Compound	System	Method	Remark	log10 of the molecular desorption rate constant in s⁻¹ at 150 °C
clean TiN(100) surface	bis(cyclopentadienyl)dihydridomolybdenum adsorbed on a full inhibitor layer of aniline (bound by aniline → C6H6N* + ½ H2; 4.5 per nm²), surface cell area 1.78 nm²	transition-state theory on rev-vdW-DF2//r2SCAN+rVV10	not checked against measurements; its electronic state is in doubt; with estimated vibrations	12.8